{"compound": "AuGa2Se4", "space_group": "P-42m, No. 111", "system": "neutral Ga interstitial, simulation box of 28 atoms", "method": "r²SCAN", "maximum atomic displacement in the host lattice [Å]": 6.882}
{"compound": "Ba3In2O4S2", "space_group": "I4/mmm, No. 139", "system": "neutral vacant O site, simulation box of 33 atoms", "method": "r²SCAN", "maximum atomic displacement in the host lattice [Å]": 0.700}
{"compound": "Co5Ni2Al7", "space_group": "P-1, No. 2", "system": "neutral vacant Ni site, simulation box of 28 atoms", "method": "r²SCAN", "remark": "doubtful", "maximum atomic displacement in the host lattice [Å]": 0.095}
{"compound": "In3Ga2P5", "space_group": "Imm2", "system": "neutral Cu interstitial, 30-atom cell", "method": "r²SCAN", "maximum atomic displacement in the host lattice [Å]": 0.081}
{"compound": "La8Ru3Pt2", "space_group": "P-1", "system": "neutral Pt-on-La antisite (next to 2 Pt and 2 Ru), 26-atom cell", "method": "r²SCAN", "maximum atomic displacement in the host lattice [Å]": 1.649}
{"compound": "BaSi2", "space_group": "P6/mmm, No. 191", "system": "neutral Ba interstitial, simulation box of 36 atoms", "method": "r²SCAN", "maximum atomic displacement in the host lattice [Å]": 0.618}
{"compound": "Sc5Ga2Si", "space_group": "Fmmm, No. 69", "system": "neutral Ga interstitial, simulation box of 32 atoms", "method": "r²SCAN", "maximum atomic displacement in the host lattice [Å]": 1.084}
{"compound": "Zr2Rh3Si", "space_group": "R-3m, No. 166", "system": "neutral interstitial N atom, simulation box of 24 atoms", "method": "r²SCAN", "maximum atomic displacement in the host lattice [Å]": 0.230}
{"compound": "Cd5ZnSe6", "space_group": "P3m1, No. 156", "system": "neutral Se interstitial, simulation box of 36 atoms", "method": "r²SCAN", "maximum atomic displacement in the host lattice [Å]": 1.157}
{"compound": "MgV2O6", "space_group": "C2/m", "system": "neutral Ne interstitial, 54-atom cell", "method": "r²SCAN", "maximum atomic displacement in the host lattice [Å]": 0.060}
{"compound": "PtS2O8", "space_group": "C2/m", "system": "neutral Cu interstitial, 33-atom cell", "method": "r²SCAN+D3(BJ)", "maximum atomic displacement in the host lattice [Å]": 0.844}
{"compound": "Fr2NiF6", "space_group": "Fm-3m, No. 225", "system": "neutral interstitial H atom, simulation box of 36 atoms", "method": "PBEsol", "maximum atomic displacement in the host lattice [Å]": 0.007}